RPBE//rev-vdW-DF2 run on MeCpH adsorbed on Rh(211), MeCpH: 1-methylcyclopentadiene (remark: the same calculation in rev-vdW-DF2 missed its lab check on binding energies) finished: harmonic free energy of adsorption at 10 Pa (200 °C) = 0.01 eV, harmonic free energy of adsorption at 10 Pa (300 °C) = 0.29 eV, harmonic free energy of adsorption at 10 Pa (400 °C) = 0.58 eV
r2SCAN+rVV10 run on amorphous SiO2 with 4.1 OH per nm², reaction [C2H3O2]* + Hf(MeCp)2Me2 → Me* + [C2H3O2]Hf(MeCp)2Me (Hf(MeCp)2Me2 = dimethylbis(methylcyclopentadienyl)hafnium) at a full inhibitor layer of acetic acid (bound by AcOH + OH* → C2H3O2* + H2O; 3.4 per nm²), less one molecule per cell,, 1.45 nm² cell (remark: not checked against measurements; one patch of a glass that a learned potential made; the slab has a lower form) finished: reaction energy (from the separated reactants to the adsorbed products) = -1.66 eV, reaction energy (from the separated reactants to the separated products) = -0.69 eV
r2SCAN ΔSCF on r2SCAN+rVV10 geometries run on uncovered (111) face of copper, N atom (bonded to H, C and N) of intact adsorbed 1,2,4-triazole, θ = 1.14 nm⁻² (remark: not checked against measurements) finished: core-level N 1s binding-energy shift (relative to N bonded to H, C and N in gaseous triazole, after adding the adsorbate-free surface's work function) = -1.38 eV, initial-state part of the N 1s shift (relative to N bonded to H, C and N in gaseous triazole, after adding the adsorbate-free surface's work function) = 1.28 eV, final-state (screening) part of the N 1s shift (relative to N bonded to H, C and N in gaseous triazole, after adding the adsorbate-free surface's work function) = -2.66 eV
r2SCAN with a full core hole run on amorphous InGaZnO_x (In/Ga/Zn molar ratio 5/1/3), O atom (neighbours Ga at 1.89 Å (which has 4 O), Zn at 2.02 Å (4 O), In at 2.24 Å (6 O), In at 2.42 Å (5 O); 2.7 Å from the defect) at an O vacancy (charge 0; the missing O was bonded to 4 In; nearest metals In at 1.7 Å, In at 1.9 Å, In at 2.1 Å, In at 2.6 Å and Zn at 3.2 Å) (remark: such values missed their lab check; a learned potential made the glass; it may ionize in a larger cell) finished: shift of the onset of the O K-edge absorption (relative to the same atom without the defect) = 0.01 eV, shift of the centroid of the O K-edge absorption (relative to the same atom without the defect) = -0.39 eV
transition-state theory on ωB97M-V//r2SCAN+rVV10 run on a-Si₃N₄ slab terminated by NH₂ (4.3 nm⁻²) and NH (4.3 nm⁻²), reaction N-H* + HfCp(NMe2)3 → N-Hf(C5H5)(NMe2)2* + HNMe2 (HfCp(NMe2)3 = (cyclopentadienyl)tris(dimethylamido)hafnium) at a full inhibitor layer of methanesulfonic acid (bound by MeSO3H + NH2* → CH3SO3* + NH3; 3.4 per nm²), in-plane cell area 1.16 nm², pressure of the gas 10 Pa (remark: not checked against measurements; a spectator ligand has slipped on or left its metal; from a constrained structure, not a true saddle; its edge-sharing tetrahedra may be unusually reactive; one patch of a glass that a learned potential made; the slab has a lower form; with estimated vibrations) finished: log10 of the net rate per site in s⁻¹, ignoring competing reactions (150 °C) = -22.1, log10 of the net rate per site in s⁻¹, ignoring competing reactions (250 °C) = -18.7, log10 of the net rate per site in s⁻¹, ignoring competing reactions (350 °C) = -16.3
LAK on r2SCAN geometries run on a-InGaZnO₄ at a low density of 4.75 g/cm³, Ga atom (bonded to 4 O; 3.44 Å from the defect) at interstitial H (charge +1; as a hydroxyl; nearest metals Zn at 2.4 Å, Zn at 2.4 Å, Ga at 2.7 Å, In at 2.9 Å and Zn at 3.4 Å) (remark: such values missed their lab check; a learned potential made the glass; the sign means little, as η is near 1) finished: quadrupole coupling C_Q of ⁷¹Ga = -10.5 MHz
r2SCAN+rVV10 run on t-ZrO₂:Gd (P42/nmc) with 12.5% Gd on the cation sublattice and 3.12% charge-compensating V_O on the O sublattice, polar-phase (001) in-plane lattice, ε∥ = 0%, this phase in its lowest-energy epitaxial orientation, single quasirandom Zr₂₈Gd₄O₆₂ supercell (remark: not checked against measurements; the tetragonal cell is distorted, and is tetragonal only on average; 4f levels left out) finished: theoretical band gap (counting any defect levels) = 4.3 eV
HSE06 on r2SCAN+rVV10 geometries run on monoclinic P21/c ZrO₂ co-doped with Lu (12.5%) and Ta (12.5%) on the cation sublattice, fully relaxed, single Zr₂₄Lu₄Ta₄O₆₄ SQS (remark: not checked against measurements) finished: theoretical band gap (counting any defect levels) = 4.9 eV
PBEsol ΔSCF on r2SCAN+rVV10 geometries run on pristine NiAl(110), Si atom (bonded to 4 O, and to Ni of the surface) of intact adsorbed Si(OEt)4, θ = 1.08 nm⁻² (remark: its lab check passed, but had no case like this; partly dissociated, with a bond stretched by over 18%) finished: core-level Si 2p3/2 binding energy (from the Fermi level, calibrated to one measured line) = 101.64 eV
rev-vdW-DF2 run on formation of Mo(OH)N* from MoO(NH)* on the Mo/N-terminated (001) surface of β-Mo₂N (remark: this method missed its lab check) finished: activation barrier from the adsorbed reactant = 2.82 eV
HSE06+rVV10 on r2SCAN+rVV10 geometries run on lone aluminum adatom on suspended monolayer 1H-MoS₂ with one Mo and three of its coordinating S atoms missing, cut from the upper surface (remark: not checked against measurements; the top is a crossing of two electronic states; leaving the opening costs more) finished: barrier to pass through the sheet from where it lands (from above) = 0.42 eV, barrier to pass through the sheet from where it lands (from below) = 0.01 eV
r2SCAN on r2SCAN+rVV10 geometries run on pristine TiN(100), O atom (bonded to C, and to Ti of the surface) of intact adsorbed benzaldehyde, θ = 0.86 nm⁻² finished: Bader charge of O (ground state) = -1.19 e, Bader charge of O (with the core hole, counting its charge) = -0.74 e, adsorbate's gain of Bader electrons with the core hole (which overstates the charge transfer) = 0.59
DFT-LDA run on B/La co-substituted wurtzite AlN with cation-site fractions of 8.33% B and 8.33% La, fully relaxed, single Al₄₀B₄La₄N₄₈ SQS finished: longitudinal sound speed along c at open circuit = 9.53 km/s
harmonic transition-state theory on rev-vdW-DF2 run on reaction (EtCp)* → cyclo[C(CHCH3)CHCHCHCH]* + H* on Si-terminated NiSi2(111) (remark: this method missed its lab check on barriers) finished: log10 of the forward rate constant in s⁻¹ (200 °C) = 5.7, log10 of the forward rate constant in s⁻¹ (300 °C) = 6.8, log10 of the forward rate constant in s⁻¹ (400 °C) = 7.6, log10 of the backward rate constant in s⁻¹ (300 °C, per site at unit coverages) = 3.7
r2SCAN ΔSCF on r2SCAN+rVV10 geometries run on uncovered (111) face of iridium, C atom (bonded to 3 H and C; C-C 1.52 Å) of intact adsorbed Ru(EtCp)2, θ = 0.98 nm⁻² (remark: not checked against measurements; partly dissociated, with a bond stretched by over 18%; at best metastable, as a reacted form is lower; the hole is probably overscreened in this small cell) finished: core-level C 1s binding-energy shift (relative to C bonded to 3 H and C in gaseous Ru(EtCp)2, after adding the adsorbate-free surface's work function) = -0.07 eV, final-state (screening) part of the C 1s shift (relative to C bonded to 3 H and C in gaseous Ru(EtCp)2, after adding the adsorbate-free surface's work function) = -1.59 eV
PBEsol ΔSCF on r2SCAN+rVV10 geometries run on pristine MgO(100), Zr atom (bonded to 4 N, and to O of the surface) of intact adsorbed Zr(NEtMe)4, θ = 0.71 nm⁻² (remark: not checked against measurements; less sure for a transition metal in a compound) finished: core-level Zr 3d5/2 binding-energy shift (relative to Zr bonded to 4 N in gaseous Zr(NEtMe)4) = -0.01 eV